a-SiO2 terminated by OH at an areal density of 4.1 nm⁻², band of the O-H stretch of hydrogen-bonded OH bonded to Si (one mode per cell) at the reacting site before the step O-H* + Si(nPr)(OMe)3 → O-Si(nPr)(OMe)2* + MeOH, 1.5 nm² cell by r²SCAN+rVV10 (remark: such values missed their lab check in r2SCAN+rVV10; one small patch, and a learned potential made the glass; rough for a hydrogen-bonded group) → band position with Morse anharmonic correction 3386 cm-1
a-HfO2 terminated by OH at an areal density of 6.7 nm⁻², band of the O-H stretch of hydrogen-bonded OH bonded to two Hf (the higher in wavenumber of 2 such; one mode per cell), 1.2 nm² cell by r²SCAN+rVV10 (remark: such values missed their lab check in r2SCAN+rVV10; one small patch, and a learned potential made the glass; rough for a hydrogen-bonded group) → band position with Morse anharmonic correction 3312 cm-1
β-Si3N4(0001) with 6.0 NH2 and 6.0 NH per nm², band of the symmetric N-H stretch of weakly hydrogen-bonded NH2 bonded to Si (3 modes per cell) at the reacting site before the step N-H* + HfCp(NMe2)3 → N-Hf(C5H5)(NMe2)2* + HNMe2, 1.5 nm² cell by r²SCAN+rVV10 (remark: such values missed their lab check in r2SCAN+rVV10; rough for a hydrogen-bonded group) → band position with Morse anharmonic correction 3339 cm-1
hydroxylated α-Al2O3(0001), with 15.3 bridging OH per nm², band of the O-H stretch of hydrogen-bonded OH bonded to two Al (the 2nd highest in wavenumber of 4 such; 3 modes per cell) at the reacting site before the step O-H* + O-MoF5* → (O)2MoF4* + HF (earlier: MoF6 binds at O-H and loses F as HF), 1.4 nm² cell by r²SCAN+rVV10 (remark: such values missed their lab check in r2SCAN+rVV10; rough for a hydrogen-bonded group) → band position with Morse anharmonic correction 3572 cm-1